Calculations on Na2TlSbTe4 in I-42m with r2SCAN+rVV10 yield a shear modulus of 7.6 GPa and a Young's modulus of 20.3 GPa.
Calculations on intermetallic MgIr3Pt2Zn4 in P4/mmm with r2SCAN yield a shear modulus of 71 GPa and a Young's modulus of 189 GPa.
Calculations on intermetallic Ce3Sn in Pm-3m with r2SCAN yield a shear modulus of 31 GPa and a Young's modulus of 73 GPa.
Calculations on CsCl-type LiAg in Pm-3m with r2SCAN yield a shear modulus of 13 GPa and a Young's modulus of 36 GPa.
With PBE, we obtain for DyCoB2 in Pnma a shear modulus of 105 GPa and a Young's modulus of 259 GPa.
With r2SCAN, we obtain for LiTaF6 (lithium hexafluorotantalate) in P4_2/m a shear modulus of 4.2 GPa and a Young's modulus of 11 GPa.
Calculations on double perovskite Ba2InUO6 with r2SCAN+U yield a shear modulus of 68 GPa and a Young's modulus of 174 GPa.
Calculations on intermetallic CeGdNi4 in F-43m with r2SCAN yield a shear modulus of 45.2 GPa and a Young's modulus of 119 GPa.
With r2SCAN, we obtain for La3Pr2Au4 in P63/mcm a shear modulus of 13 GPa and a Young's modulus of 35 GPa.
Calculations on chromium cobalt phosphide (CrCoP) in Pnma with r2SCAN yield a shear modulus of 110 GPa and a Young's modulus of 273 GPa.
With r2SCAN, we obtain for CsRh2As2 in I4/mmm a shear modulus of 35 GPa and a Young's modulus of 85 GPa.
Calculations on Gd3MgN in Pm-3m with r2SCAN yield a shear modulus of 40.7 GPa and a Young's modulus of 103 GPa.
With r2SCAN+rVV10, we obtain for rubidium tungsten molybdenum sulfide (RbWMo2S3) in Pm a shear modulus of 24 GPa and a Young's modulus of 60 GPa.
Calculations on K2PtBi2 in Cmcm with r2SCAN+rVV10 yield a shear modulus of 10 GPa and a Young's modulus of 25 GPa.
Calculations on BaP2N4 in P-62m with r2SCAN yield a shear modulus of 65 GPa and a Young's modulus of 166 GPa.
With r2SCAN, we obtain for calcite (calcium carbonate) a shear modulus of 33 GPa and a Young's modulus of 88 GPa. As measured, it has a shear modulus of 32 GPa (calcite, 298 K, polycrystalline average) and a Young's modulus of 84 GPa (calcite, polycrystal, quasi-isotropic average).
Calculations on MnCuZn2 in Fm-3m with r2SCAN yield a shear modulus of 37 GPa and a Young's modulus of 100 GPa.
Calculations on Rb7Mn8F23 in Amm2 with r2SCAN+U yield a shear modulus of 29.2 GPa.
With r2SCAN, we obtain for Rh2InAl in Fm-3m a shear modulus of 59 GPa and a Young's modulus of 161 GPa.
With r2SCAN, we obtain for NaGa2H7 in R-3 a shear modulus of 4 GPa and a Young's modulus of 11 GPa.
With r2SCAN, we obtain for β-niobium monohydride a shear modulus of 68 GPa and a Young's modulus of 182 GPa.
With r2SCAN, we obtain for MgPtIn2 in Cmcm a shear modulus of 21 GPa and a Young's modulus of 58 GPa.
With r2SCAN, we obtain for intermetallic TaCr2 in P6_3/mmc a shear modulus of 88 GPa and a Young's modulus of 237 GPa.
With r2SCAN, we obtain for Cs2PdTeO5 in C2/m a shear modulus of 31 GPa and a Young's modulus of 80 GPa.